Calculations on the (0001) surface of hexagonal-diamond Ge in P63/mmc (13.4 Å film, hydrogen-capped) with PBE yield a γ (relative to bulk and molecular H₂) of 0.285 J/m².